Computed values

Compound; Symmetry; Case; Functional; Strain at the best simple match to Ni(001) [%]; Strain at the best match to Ni(001) that keeps its symmetry [%]; Strain at the best simple match to Ni(001) that keeps its symmetry [%]; Smallest cell that fits Ni(001) within 2% [Å²]
LiMg3; Fm-3m; substrate: Ni(001); r2SCAN meta-GGA; 0.5; 0.5; 0.5; 24